Calculated properties

aqueous cleavage of the Si-N bond of SiH2(NH2)-NHSiH3 (a cluster model of hydrogen-rich nitride or polysilazane) by F⁻, 3 added explicit waters, c(etchant) = 1 mol/L, along the associative path by LC-ωPBE-D3(BJ)/SMD//B3LYP-D4 (remark: this method missed its lab check) => ΔG of the reactant complex vs. separated reactants (25 °C) 25.4 kJ mol⁻¹, relative Gibbs energy of TS1 (Si-F formation, 25 °C, separated reactants taken as zero) 51.0 kJ mol⁻¹, Gibbs energy change from the separated reactants to the first intermediate (adduct) at 25 °C 40.6 kJ mol⁻¹, relative Gibbs energy of TS2 (hydrogen transfer, 25 °C, separated reactants as zero) 49.8 kJ mol⁻¹, Gibbs energy ΔG of the 2nd intermediate (addition complex) relative to the infinitely separated reactants at 25 °C 33.2 kJ mol⁻¹, G(TS3, Si-O forming) − G(separated reactants) at 25 °C 76.6 kJ mol⁻¹
aqueous cleavage of the Ge-Si bond of Ge(OSiH3)(SiH3)2-SiH3 (a cluster model of SiGe under its native oxide) by F⁻, 3 added explicit waters, c(etchant) = 1 mol/L, along the associative path by r2SCAN-D4/SMD//B3LYP-D4 (remark: this method missed its lab check) => ΔG of the reactant complex vs. separated reactants (25 °C) 13.7 kJ mol⁻¹, Gibbs energy change from the separated reactants to the first intermediate (adduct) at 25 °C 22.6 kJ mol⁻¹, ΔG of the second intermediate vs. separated reactants (bond broken, new group bound to the center, 25 °C) 144.3 kJ mol⁻¹, ΔG‡ for H transfer via TS3 measured from the separated reactants at 25 °C 134.9 kJ mol⁻¹, Gibbs free energy of the product complex relative to the separated reactants at 25 °C 13.9 kJ mol⁻¹
aqueous cleavage of the Hf-N bond of Hf(NH2)3-NHHf(NH2)3 (a cluster model of a nitrogen-rich nitride of Hf) by HF2⁻, with 3 extra explicit water molecules and 1 M etchant, route where the new group first attaches to the metal by ωB97M-V/C-PCM//B3LYP-D4 (remark: this method missed its lab check; includes the metal's uptake of water; the metal may hold too few waters; forms with a further bridge, which can be much lower, were left out) => ΔG of the reactant complex vs. separated reactants (25 °C) -276.3 kJ mol⁻¹, G_rel of the 1st intermediate (intact bond, new metal-bound group other than H2O, T = 25 °C, referenced to separated reactants) -371.4 kJ mol⁻¹, Gibbs energy at 25 °C of the second transition state, where the hafnium–fluorine bond forms, referenced to infinitely separated reactants -326.2 kJ mol⁻¹, free energy of intermediate 2, with the bond unbroken and a new non-aqua ligand on the metal centre, relative to the isolated reactants at 25 °C -403.2 kJ mol⁻¹, ΔG‡ for H transfer via TS3 measured from the separated reactants at 25 °C -352.5 kJ mol⁻¹, free energy of intermediate 3 with respect to the isolated reactants at 25 °C (bond not yet cleaved, metal bearing a new group other than water) -360.3 kJ mol⁻¹
the aqueous cleavage of the Nb-O bond of NbO(OH)2-ONbO(OH)2 (a cluster model of Nb2O5) by acid hydrolysis with H3O⁺, 3 further explicit waters, etchant at 1 mol/L, hydrolysis by r2SCAN-D4/SMD//B3LYP-D4 (remark: this method missed its lab check; includes the metal's uptake of water; the metal may hold too few waters; forms with a further bridge, which can be much lower, were left out) => ΔG of the reactant complex vs. separated reactants (25 °C) -14.5 kJ mol⁻¹, Gibbs free energy of the product complex relative to the separated reactants at 25 °C 31.2 kJ mol⁻¹
Si–Si bond scission by OH⁻ in water for the silicon model cluster SiH2(OH)–Si(SiH3)3, 3 added explicit waters, c(etchant) = 1 mol/L, along the associative path by PBE0-D3(BJ)/SMD//B3LYP-D4 (remark: this method missed its lab check) => ΔG of the reactant complex vs. separated reactants (25 °C) -21.7 kJ mol⁻¹, relative Gibbs energy of TS1 (Si-O formation, 25 °C, separated reactants taken as zero) 42.5 kJ mol⁻¹, Gibbs energy change from the separated reactants to the first intermediate (adduct) at 25 °C 3.1 kJ mol⁻¹, ΔG of the second intermediate vs. separated reactants (bond broken, new group bound to the center, 25 °C) -40.4 kJ mol⁻¹, ΔG‡ for H transfer via TS3 measured from the separated reactants at 25 °C -21.8 kJ mol⁻¹, Gibbs free energy of the product complex relative to the separated reactants at 25 °C -72.5 kJ mol⁻¹
HF-induced Si–C bond rupture in Si(OH)2F-CH2SiH3 (a molecular model of SiC or SiCO) in aqueous media, 1 M etchant, +3 explicit H2O, direct reaction, no adduct formed by r2SCAN-D4/SMD//B3LYP-D4 (remark: this method missed its lab check) => ΔG of the reactant complex vs. separated reactants (25 °C) 12.3 kJ mol⁻¹, Gibbs energy of the transition state relative to the separated reactants (Si-F forms, Si-C breaks and 3 H transfers, 25 °C) 138.7 kJ/mol, Gibbs free energy of the product complex relative to the separated reactants at 25 °C -77.3 kJ mol⁻¹
aqueous cleavage of the Si-H bond of Si(AsH2)(SiH3)(OH)-H (a cluster model of silicon with arsenic) by F⁻, 3 added explicit waters, c(etchant) = 1 mol/L, along the associative path by LC-ωPBE-D3(BJ)/SMD//B3LYP-D4 (remark: this method missed its lab check) => ΔG of the reactant complex vs. separated reactants (25 °C) 22.9 kJ mol⁻¹, relative Gibbs energy of TS1 (Si-F formation, 25 °C, separated reactants taken as zero) 50.7 kJ mol⁻¹, Gibbs energy change from the separated reactants to the first intermediate (adduct) at 25 °C 32.6 kJ mol⁻¹, free energy of the second transition state (Si–H bond breaking) relative to the isolated reactants at 25 °C 96.1 kJ mol⁻¹, ΔG of the second intermediate vs. separated reactants (bond broken, new group bound to the center, 25 °C) 72.2 kJ mol⁻¹, Gibbs free energy of the product complex relative to the separated reactants at 25 °C -32.8 kJ mol⁻¹
acid hydrolysis of the Si–O bond in the SiO2 cluster model Si(OSiH3)3-OSiH3 by aqueous H3O⁺, 3 added explicit waters, c(etchant) = 1 mol/L, along the associative path by ωB97M-V/SMD//B3LYP-D4 (remark: this method missed its lab check; probably too high, as the hydronium must stay beside the bond) => ΔG of the reactant complex vs. separated reactants (25 °C) 44.3 kJ mol⁻¹, Gibbs energy change from the separated reactants to the first intermediate (adduct) at 25 °C 95.9 kJ mol⁻¹, relative Gibbs energy of TS2 (hydrogen transfer, 25 °C, separated reactants as zero) 96.8 kJ mol⁻¹, Gibbs energy ΔG of the 2nd intermediate (addition complex) relative to the infinitely separated reactants at 25 °C 85.9 kJ mol⁻¹, Gibbs free energy of TS3 (Si-O bond cleavage) relative to the separated reactants at 25 °C 87.3 kJ mol⁻¹, Gibbs free energy of the product complex relative to the separated reactants at 25 °C 59.1 kJ mol⁻¹
Si(OH)F2-OSi(OH)3 + HF2⁻ + NH4⁺ reaction (aqueous, Si-O cleavage, SiO2 cluster model), 3 extra explicit H2O, [preassociated etchant] = 1 M, associative mechanism by ωB97M-V/SMD//B3LYP-D4 (remark: this method missed its lab check) => ΔG of the reactant complex vs. separated reactants (25 °C) 5.0 kJ mol⁻¹, relative Gibbs energy of TS1 (Si-F formation, 25 °C, separated reactants taken as zero) 14.4 kJ mol⁻¹, Gibbs energy change from the separated reactants to the first intermediate (adduct) at 25 °C -10.7 kJ mol⁻¹, Gibbs free energy of TS2 (Si–F bond formation with H transfer) relative to the separated reactants at 25 °C 25.4 kJ mol⁻¹, Gibbs energy ΔG of the 2nd intermediate (addition complex) relative to the infinitely separated reactants at 25 °C 13.2 kJ mol⁻¹, free energy of adduct intermediate IM3 with respect to the isolated reactants at 25 °C -4.0 kJ mol⁻¹
rupture of the Si–O linkage of Si(OH)F2-OSiH3 (a molecular model of SiO2) on attack by HF together with CH3COOH in water, 3 extra explicit H2O, [preassociated etchant] = 1 M, associative mechanism by LC-ωPBE-D3(BJ)/SMD//B3LYP-D4 (remark: this method missed its lab check) => ΔG of the reactant complex vs. separated reactants (25 °C) 15.2 kJ mol⁻¹, relative Gibbs energy of TS1 (Si-F formation, 25 °C, separated reactants taken as zero) 38.2 kJ mol⁻¹, Gibbs energy change from the separated reactants to the first intermediate (adduct) at 25 °C 5.6 kJ mol⁻¹, relative Gibbs energy of TS2 (hydrogen transfer, 25 °C, separated reactants as zero) 28.8 kJ mol⁻¹, Gibbs energy ΔG of the 2nd intermediate (addition complex) relative to the infinitely separated reactants at 25 °C 28.5 kJ mol⁻¹, Gibbs free energy of the product complex relative to the separated reactants at 25 °C 26.6 kJ mol⁻¹
aqueous-phase oxidation of GeH(SiH3)(OH)-SiH3 (a model cluster for SiGe) with H2O2 at the Ge-Si bond, 3 additional explicit water molecules, 1 M etchant, stepwise oxidation by ωB97M-V/SMD//B3LYP-D4 (remark: this method missed its lab check) => ΔG of the reactant complex vs. separated reactants (25 °C) 18.8 kJ mol⁻¹, first transition-state Gibbs energy referenced to infinitely separated reactants (silicon–oxygen bond formation and 2 hydrogen transfers, 25 °C) 84.4 kJ mol⁻¹, free energy of INT1 (bond still intact) relative to isolated reactants at 25 °C 54.1 kJ mol⁻¹, free energy of the second transition state (Ge–Si bond breaking) relative to the isolated reactants at 25 °C 87.0 kJ mol⁻¹, G_rel of Int2 (bond cleaved without replacement, T = 25 °C, isolated reactants as zero) 49.9 kJ mol⁻¹, Gibbs energy of the third transition state relative to the separated reactants (Ge-O forms and O-O breaks, 25 °C) 81.9 kJ/mol
the aqueous cleavage of the Zn-O bond of Zn(OH)(H2O)2-OSn(OH)3 (a cluster model of an oxide of In, Ga, Zn or Sn, such as IGZO or ITO) by HF, 3 further explicit waters, etchant at 1 mol/L, a path on which the metal first binds the new group by PBE0-D3(BJ)/SMD//B3LYP-D4 (remark: this method missed its lab check; includes the metal's uptake of water; the metal may hold too few waters; forms with a further bridge, which can be much lower, were left out) => ΔG of the reactant complex vs. separated reactants (25 °C) -92.3 kJ mol⁻¹, relative Gibbs energy of TS1 (Zn-F formation, 25 °C, separated reactants taken as zero) -71.8 kJ mol⁻¹, Gibbs free energy of the intermediate (bond intact, new non-water ligand on the metal) relative to the separated reactants at 25 °C -98.2 kJ mol⁻¹, free energy of the second transition state (Zn–O bond breaking) relative to the isolated reactants at 25 °C -56.8 kJ mol⁻¹, Gibbs free energy of the product complex relative to the separated reactants at 25 °C -84.1 kJ mol⁻¹
Ti–O bond cleavage in TiF3-OTi(OH)3 (a cluster model of TiO2) by H3PO4 in aqueous solution, with 3 extra explicit water molecules and 1 M etchant, route where the new group first attaches to the metal by r2SCAN-D4/SMD//B3LYP-D4 (remark: this method missed its lab check; includes the metal's uptake of water; the metal may hold too few waters; forms with a further bridge, which can be much lower, were left out) => ΔG of the reactant complex vs. separated reactants (25 °C) -24.4 kJ mol⁻¹, G(TS1) − G(separated reactants) for Ti–O bond formation with H transfer at 25 °C -5.1 kJ mol⁻¹, G_rel of the 1st intermediate (intact bond, new metal-bound group other than H2O, T = 25 °C, referenced to separated reactants) -42.8 kJ mol⁻¹, relative Gibbs energy of TS2 (hydrogen transfer, 25 °C, separated reactants as zero) -32.1 kJ mol⁻¹, free energy of intermediate 2, with the bond unbroken and a new non-aqua ligand on the metal centre, relative to the isolated reactants at 25 °C -32.2 kJ mol⁻¹, Gibbs free energy of TS3 (Ti-O bond cleavage) relative to the separated reactants at 25 °C -1.0 kJ mol⁻¹
Si–O bond-breaking reaction of the SiO2 model cluster Si(OH)3-OSiH3 with AcOH in water, 3 added explicit waters, c(etchant) = 1 mol/L, along the associative path by LC-ωPBE-D3(BJ)/SMD//B3LYP-D4 (remark: this method missed its lab check) => ΔG of the reactant complex vs. separated reactants (25 °C) 17.3 kJ mol⁻¹, relative Gibbs energy of TS1 (Si-O formation, 25 °C, separated reactants taken as zero) 80.1 kJ mol⁻¹, ΔG of the adduct intermediate with respect to the separate reactants at 25 °C 73.3 kJ mol⁻¹, Gibbs free energy of the product complex relative to the separated reactants at 25 °C 51.4 kJ mol⁻¹
reaction SiHF2-SiH3 + H2O (Si-Si cleavage, aqueous, Si cluster model), microsolvated by 3 additional waters, in pure water, associative channel by r2SCAN-D4/SMD//B3LYP-D4 (remark: this method missed its lab check) => ΔG of the reactant complex vs. separated reactants (25 °C) 16.6 kJ mol⁻¹, first transition-state Gibbs energy referenced to infinitely separated reactants (silicon–oxygen bond formation and 2 hydrogen transfers, 25 °C) 35.2 kJ mol⁻¹, ΔG of the adduct intermediate with respect to the separate reactants at 25 °C 17.5 kJ mol⁻¹, TS2 free energy relative to the sum of the isolated reactants (Si-Si breaking, transfer of 3 H, T = 25 °C) 73.2 kJ mol⁻¹, Gibbs free energy of the product complex relative to the separated reactants at 25 °C -106.3 kJ mol⁻¹
In–P bond cleavage in In(OH)2(H2O)-PH2 (a cluster model of InP) by HCl in aqueous solution, route starting with metal binding of the new group, in 1 M pre-associated etchant with 3 extra explicit solvent waters by ωB97M-V/C-PCM//B3LYP-D4 (remark: this method missed its lab check; includes the metal's uptake of water; the metal may hold too few waters) => ΔG of the reactant complex vs. separated reactants (25 °C) -54.8 kJ mol⁻¹, relative Gibbs energy of TS1 (In-Cl formation, 25 °C, separated reactants taken as zero) -56.4 kJ mol⁻¹, G_rel of the 1st intermediate (intact bond, new metal-bound group other than H2O, T = 25 °C, referenced to separated reactants) -92.0 kJ mol⁻¹, relative Gibbs energy of TS2 (hydrogen transfer, 25 °C, separated reactants as zero) 5.0 kJ mol⁻¹, free energy of intermediate 2, with the bond unbroken and a new non-aqua ligand on the metal centre, relative to the isolated reactants at 25 °C -65.6 kJ mol⁻¹, Gibbs free energy of TS3 (In-P bond cleavage) relative to the separated reactants at 25 °C -59.6 kJ mol⁻¹
aqueous cleavage of the B-N bond of B(OH)2-NHBH2 (a cluster model of boron nitride) by F⁻, 3 added explicit waters, c(etchant) = 1 mol/L, along the associative path by r2SCAN-D4/SMD//B3LYP-D4 (remark: this method missed its lab check) => ΔG of the reactant complex vs. separated reactants (25 °C) 16.1 kJ mol⁻¹, relative Gibbs energy of TS1 (B-F formation, 25 °C, separated reactants taken as zero) 45.9 kJ mol⁻¹, ΔG of the adduct intermediate with respect to the separate reactants at 25 °C 24.9 kJ mol⁻¹, Gibbs energy of the B–N cleavage/H-transfer transition state TS2 at 25 °C relative to the reactants at infinite separation 102.2 kJ mol⁻¹, Gibbs free energy of the product complex relative to the separated reactants at 25 °C -10.6 kJ mol⁻¹
the aqueous oxidation of the In-N bond of InCl2(H2O)-NH2 (a cluster model of InN) by Br2, 3 further explicit waters, etchant at 1 mol/L by ωB97M-V/C-PCM//B3LYP-D4 (remark: this method missed its lab check; includes the metal's uptake of water; the metal may hold too few waters) => ΔG of the reactant complex vs. separated reactants (25 °C) 6.3 kJ mol⁻¹, Gibbs free energy of the product complex relative to the separated reactants at 25 °C -38.2 kJ mol⁻¹
breaking of the Si-N bond by H2F3⁻(aq) in SiN_x modeled as the cluster SiF3-N(SiH3)2, 3 added explicit waters, c(etchant) = 1 mol/L, along the associative path by r2SCAN-D4/SMD//B3LYP-D4 (remark: this method missed its lab check) => ΔG of the reactant complex vs. separated reactants (25 °C) 26.0 kJ mol⁻¹, relative Gibbs energy of TS1 (Si-F formation, 25 °C, separated reactants taken as zero) 27.8 kJ mol⁻¹, Gibbs energy change from the separated reactants to the first intermediate (adduct) at 25 °C -21.8 kJ mol⁻¹, Gibbs free energy of TS2 (Si–F bond formation with H transfer) relative to the separated reactants at 25 °C 1.1 kJ mol⁻¹, Gibbs energy ΔG of the 2nd intermediate (addition complex) relative to the infinitely separated reactants at 25 °C -19.0 kJ mol⁻¹, ΔG(TS3, 3 H transfers) vs. separated reactants at 25 °C -8.9 kJ mol⁻¹
the aqueous cleavage of the Si-O bond of Si(OSiH3)2(OH)-OSiH3 (a cluster model of SiO2) by H2O2 (keeping its O-O bond), 3 further explicit waters, etchant at 1 mol/L, associative path by r2SCAN-D4/SMD//B3LYP-D4 (remark: this method missed its lab check) => ΔG of the reactant complex vs. separated reactants (25 °C) 18.6 kJ mol⁻¹, Gibbs energy change from the separated reactants to the first intermediate (adduct) at 25 °C 62.2 kJ mol⁻¹, relative Gibbs energy of TS2 (hydrogen transfer, 25 °C, separated reactants as zero) 71.3 kJ mol⁻¹, Gibbs energy ΔG of the 2nd intermediate (addition complex) relative to the infinitely separated reactants at 25 °C 75.6 kJ mol⁻¹, Gibbs free energy of TS3 (Si-O bond cleavage) relative to the separated reactants at 25 °C 81.0 kJ mol⁻¹, Gibbs free energy of the product complex relative to the separated reactants at 25 °C 37.1 kJ mol⁻¹
Ge–Sn bond oxidation by peracetic acid in water (GeH2(OH)–SnH3 cluster model of GeSn), etchant conc. 1 M, single-step oxidation, 3 added explicit H₂O by LC-ωPBE-D3(BJ)/SMD//B3LYP-D4 (remark: this method missed its lab check) => ΔG of the reactant complex vs. separated reactants (25 °C) 13.1 kJ mol⁻¹, relative free energy of the TS (Ge-Sn and O-O cleavage with Ge-O and Sn-O formation, separated reactants = 0, 25 °C) 146.9 kJ mol⁻¹, Gibbs free energy of the product complex relative to the separated reactants at 25 °C -374.5 kJ mol⁻¹
reaction SiH2(SiH3)-SiH3 + H2O (Si-Si cleavage, aqueous, Si cluster model), neat H₂O, direct path not via an adduct, 3 added explicit H₂O by DLPNO-CCSD(T)/CBS//B3LYP-D4 plus ωB97M-V/SMD solvation (remark: this method missed its lab check) => ΔG of the reactant complex vs. separated reactants (25 °C) 21.8 kJ mol⁻¹, relative free energy of the TS (Si-O formation, Si-Si cleavage and 4 H transfers, separated reactants = 0, 25 °C) 151.0 kJ mol⁻¹, Gibbs free energy of the product complex relative to the separated reactants at 25 °C -37.1 kJ mol⁻¹
aqueous-phase scission of the aluminum–oxygen bond in Al(OH)2(H2O)-OAl(OH)2(H2O) (a molecular model for Al2O3) by the Cl⁻ ion, with 3 extra explicit water molecules and 1 M etchant, route where the new group first attaches to the metal by LC-ωPBE-D3(BJ)/SMD//B3LYP-D4 (remark: this method missed its lab check; includes the metal's uptake of water; the metal may hold too few waters; forms with a further bridge, which can be much lower, were left out) => ΔG of the reactant complex vs. separated reactants (25 °C) -6.6 kJ mol⁻¹, relative Gibbs energy of TS1 (Al-Cl formation, 25 °C, separated reactants taken as zero) 11.9 kJ mol⁻¹, Gibbs free energy of the intermediate (bond intact, new non-water ligand on the metal) relative to the separated reactants at 25 °C 3.8 kJ mol⁻¹, free energy of the second transition state (Al–O bond breaking) relative to the isolated reactants at 25 °C 35.5 kJ mol⁻¹, Gibbs free energy of the product complex relative to the separated reactants at 25 °C 17.1 kJ mol⁻¹
aqueous oxidation of the Si-Si bond of SiH2-SiH2 in the ring SiH2(SiH2)4 (a cluster model of amorphous silicon) by HO2⁻, 3 additional explicit water molecules, 1 M etchant, stepwise oxidation by ωB97M-V/C-PCM//B3LYP-D4 (remark: this method missed its lab check) => ΔG of the reactant complex vs. separated reactants (25 °C) 15.1 kJ mol⁻¹, relative Gibbs energy of TS1 (Si-O formation, 25 °C, separated reactants taken as zero) 23.5 kJ mol⁻¹, ΔG of the adduct intermediate with respect to the separate reactants at 25 °C 8.7 kJ mol⁻¹, Gibbs free energy of TS2 (Si–O formation, Si–Si and O–O cleavage, H transfer) relative to the separated reactants at 25 °C 43.9 kJ mol⁻¹, Gibbs free energy of the product complex relative to the separated reactants at 25 °C -500.3 kJ mol⁻¹
the aqueous cleavage of the Si-N bond of SiF3-N(SiH3)2 (a cluster model of silicon nitride) by H2PO4⁻, 3 further explicit waters, etchant at 1 mol/L, associative path by ωB97M-V/SMD//B3LYP-D4 (remark: this method missed its lab check) => ΔG of the reactant complex vs. separated reactants (25 °C) 27.2 kJ mol⁻¹, relative Gibbs energy of TS1 (Si-O formation, 25 °C, separated reactants taken as zero) 34.1 kJ mol⁻¹, Gibbs energy change from the separated reactants to the first intermediate (adduct) at 25 °C 33.6 kJ mol⁻¹, relative Gibbs energy of TS2 (hydrogen transfer, 25 °C, separated reactants as zero) 33.9 kJ mol⁻¹, Gibbs energy ΔG of the 2nd intermediate (addition complex) relative to the infinitely separated reactants at 25 °C -22.5 kJ mol⁻¹, G(TS3, Si-O forming) − G(separated reactants) at 25 °C 8.5 kJ mol⁻¹
Ga–P bond cleavage in Ga(OH)2(H2O)-PH2 (a cluster model of GaP) by OH⁻ in aqueous solution, 3 extra explicit H2O, [etchant] = 1 M, hydrolysis pathway by LC-ωPBE-D3(BJ)/SMD//B3LYP-D4 (remark: this method missed its lab check; includes the metal's uptake of water; the metal may hold too few waters) => ΔG of the reactant complex vs. separated reactants (25 °C) -47.0 kJ mol⁻¹, Gibbs free energy of the first transition state (Ga-O bond formation and Ga-P bond cleavage) relative to the separated reactants at 25 °C 46.6 kJ mol⁻¹, Gibbs energy of the intermediate relative to the separated reactants (with the bond broken and no new group other than water on the metal, 25 °C) 26.4 kJ/mol, Gibbs free energy of the product complex relative to the separated reactants at 25 °C -56.9 kJ mol⁻¹
aqueous cleavage of the Si-O bond of Si(OH)3-OPO(OH)2 (a cluster model of phosphosilicate glass) by F⁻, 3 added explicit waters, c(etchant) = 1 mol/L, along the associative path by ωB97M-V/C-PCM//B3LYP-D4 (remark: this method missed its lab check) => ΔG of the reactant complex vs. separated reactants (25 °C) -41.3 kJ mol⁻¹, G(TS1) − G(separated reactants) for Si–F bond formation with H transfer at 25 °C -12.2 kJ mol⁻¹, ΔG of the adduct intermediate with respect to the separate reactants at 25 °C -45.7 kJ mol⁻¹, free energy of the second transition state (Si–O bond breaking) relative to the isolated reactants at 25 °C -34.5 kJ mol⁻¹, Gibbs free energy of the product complex relative to the separated reactants at 25 °C -54.0 kJ mol⁻¹
Si–N bond-breaking reaction between HF and Si(NH2)2F-NHSiH3 (silicon nitride in the cluster approximation) under aqueous conditions, 3 added explicit waters, c(etchant) = 1 mol/L, along the associative path by LC-ωPBE-D3(BJ)/SMD//B3LYP-D4 (remark: this method missed its lab check) => ΔG of the reactant complex vs. separated reactants (25 °C) 17.7 kJ mol⁻¹, relative Gibbs energy of TS1 (Si-F formation, 25 °C, separated reactants taken as zero) 24.3 kJ mol⁻¹, Gibbs energy change from the separated reactants to the first intermediate (adduct) at 25 °C -48.2 kJ mol⁻¹, Gibbs energy at 25 °C of the second transition state, where the silicon–oxygen bond forms, referenced to infinitely separated reactants 10.6 kJ mol⁻¹, Gibbs energy ΔG of the 2nd intermediate (addition complex) relative to the infinitely separated reactants at 25 °C 5.7 kJ mol⁻¹, ΔG(TS3, 3 H transfers) vs. separated reactants at 25 °C 4.2 kJ mol⁻¹
aqueous-phase water attack that breaks the Si-N bond of the Si oxynitride model cluster Si(NHSiH3)(OSiH3)(OH)-NHSiH3, microsolvated by 3 additional waters, in pure water, associative channel by ωB97M-V/C-PCM//B3LYP-D4 (remark: this method missed its lab check) => ΔG of the reactant complex vs. separated reactants (25 °C) 19.3 kJ mol⁻¹, Gibbs energy change from the separated reactants to the first intermediate (adduct) at 25 °C 94.4 kJ mol⁻¹, Gibbs energy ΔG of the 2nd intermediate (addition complex) relative to the infinitely separated reactants at 25 °C 28.6 kJ mol⁻¹, Gibbs free energy of the product complex relative to the separated reactants at 25 °C -9.5 kJ mol⁻¹
the aqueous cleavage of the Si-N bond of Si(NH2)2F-NHSiH3 (a cluster model of silicon nitride) by H3PO4, 2 further explicit waters, etchant at 1 mol/L, associative path by LC-ωPBE-D3(BJ)/SMD//B3LYP-D4 (remark: this method missed its lab check) => ΔG of the reactant complex vs. separated reactants (25 °C) -1.3 kJ mol⁻¹, relative Gibbs energy of TS1 (Si-O formation, 25 °C, separated reactants taken as zero) 2.5 kJ mol⁻¹, Gibbs energy change from the separated reactants to the first intermediate (adduct) at 25 °C -46.3 kJ mol⁻¹, relative Gibbs energy of TS2 (2 H transfers, 25 °C, separated reactants = 0) -38.3 kJ mol⁻¹, Gibbs energy ΔG of the 2nd intermediate (addition complex) relative to the infinitely separated reactants at 25 °C -68.7 kJ mol⁻¹, G(TS3, Si-O forming) − G(separated reactants) at 25 °C -48.7 kJ mol⁻¹
aqueous silicon–hydrogen bond oxidation in the Si(GeH3)3–H cluster model of SiGe with HO2⁻ as the oxidizing agent, 3 additional explicit water molecules, 1 M etchant, stepwise oxidation by LC-ωPBE-D3(BJ)/SMD//B3LYP-D4 (remark: this method missed its lab check) => ΔG of the reactant complex vs. separated reactants (25 °C) 18.3 kJ mol⁻¹, relative Gibbs energy of TS1 (Si-O formation, 25 °C, separated reactants taken as zero) 43.6 kJ mol⁻¹, ΔG of the adduct intermediate with respect to the separate reactants at 25 °C 30.5 kJ mol⁻¹, ΔG‡ of TS2 measured from the separated reactants at 25 °C (H–O formation with Si–H and O–O scission) 120.9 kJ mol⁻¹, Gibbs free energy of the product complex relative to the separated reactants at 25 °C -409.2 kJ mol⁻¹
aqueous Si-N bond rupture in the Si(OSiH3)2(NH2)-NHSiH3 cluster model of Si oxynitride with F⁻ as the etching species, 3 added explicit waters, c(etchant) = 1 mol/L, along the associative path by r2SCAN-D4/SMD//B3LYP-D4 (remark: this method missed its lab check) => ΔG of the reactant complex vs. separated reactants (25 °C) 26.7 kJ mol⁻¹, relative Gibbs energy of TS1 (Si-F formation, 25 °C, separated reactants taken as zero) 36.4 kJ mol⁻¹, Gibbs energy change from the separated reactants to the first intermediate (adduct) at 25 °C 19.1 kJ mol⁻¹, relative Gibbs energy of TS2 (hydrogen transfer, 25 °C, separated reactants as zero) 34.1 kJ mol⁻¹, Gibbs energy ΔG of the 2nd intermediate (addition complex) relative to the infinitely separated reactants at 25 °C 29.2 kJ mol⁻¹, ΔG‡ of TS3 for Si–O formation with H transfer at 25 °C, measured from the separated reactants 73.0 kJ mol⁻¹